Si(001) surface covered with Si4O5N2, Si dangling bond (backed by three Si, a model of the Pb1 centre) near the interface, 1.0 Å into the Si from interface 2, total charge 0, reaction: Si• + H2 → Si-H + H by r²SCAN + transition-state theory with a kT/h prefactor (remark: one path at one site in one model; the released atom ends up bonded, not free; the same calculation in HSE06 missed its lab check) → log10 of the zero-point-corrected forward rate per second (at 125 °C) 2.6, log10 of the zero-point-corrected forward rate per second (at 400 °C) 7.0, log10 of the zero-point-corrected reverse rate per second (at 125 °C) 8.2, log10 of the zero-point-corrected reverse rate per second (at 400 °C) 10.4